Within DFT-r2SCAN, an O atom (bonded to 3 In and 1 Zn; 2.91 Å from the defect) at an O vacancy with one H 3.2 Å away (charge -1; as H on metal; the missing O was bonded to 3 In and 1 Ga; the metals nearest to the vacant site are Zn at 1.4 Å, In at 1.8 Å, In at 2.3 Å, Ga at 3.0 Å and Ga at 3.5 Å) in underdense amorphous InGaZnO4 of density 5.53 g/cm³ (remark: not checked against measurements; a learned potential made the glass; metals trap two of the electrons, and in HSE06 such forms are almost never as stable as charge +1; includes a lasting rearrangement of the glass; without the cell's charged background, about 0.2 eV higher per unit of positive charge; with the core hole its sign may differ) is found to have an initial-state contribution to the O 1s binding energy shift from the average over O atoms in the defect-free film of 0.23 eV and an initial-state contribution to the O 1s binding energy shift, referenced to the same atom with no defect present of 0.26 eV.
An O atom (bonded to 1 In, 1 Ga and 1 Zn; 3.12 Å from the defect) at an O vacancy (charge 0; the missing O was bonded to 1 In, 1 Ga and 1 Zn; nearest metals In at 1.8 Å, Ga at 2.5 Å, Zn at 2.6 Å, Zn at 2.7 Å and In at 3.3 Å) in amorphous oxide with a metal composition of In:Ga:Zn = 3:2:1 was studied in DFT-r2SCAN (remark: not checked against measurements; a learned potential made the glass; it may ionize in a larger cell; with the core hole its sign may differ), where its initial-state contribution to the O 1s binding energy shift from the average over O atoms in the defect-free film equals -0.56 eV and its initial-state contribution to the O 1s binding energy shift, referenced to the same atom with no defect present equals 0.02 eV.